DFT results

Calculations on an interstitial boron atom in B1 magnesia with HSE06 (remark: a lower state may be missing; the host's gap may be too narrow; this method missed its lab check) yield a transition level above valence band (+3/0) of 4.61 eV, a transition level below conduction band (+3/0) of 1.93 eV, a transition level above valence band (0/-1) of 5.25 eV and a transition level below conduction band (0/-1) of 1.29 eV.
With HSE06, we obtain for a substitutional rhodium impurity at the zirconium site in monoclinic zirconium oxide (M$_{tot}$ = 2 μ_B at q = +1, M$_{tot}$ = 1 μ_B at q = 0) a transition level above valence band (+1/0) of 1.03 eV and a transition level below conduction band (+1/0) of 4.26 eV.
With r²SCAN, we obtain for Cl on C's site in C (Fd-3m) (in its lowest form at each charge) (remark: the spin is unsure) a transition level above valence band (0/-1) of 3.42 eV, a pressure coefficient of the transition level's height above the valence band (0/-1) of 3 meV/GPa and a pressure coefficient of the transition level's depth below the conduction band (0/-1) of 2 meV/GPa.
Calculations on Au on Si's site next to Te on Si's site in diamond cubic Si (Fd-3m) (net spin 2 μB at charge +1 and 1 μB at charge 0) with HISS (remark: the spin is unsure; this method missed its lab check) yield a transition level above valence band (+1/0) of 0.63 eV and a transition level below conduction band (+1/0) of 0.79 eV.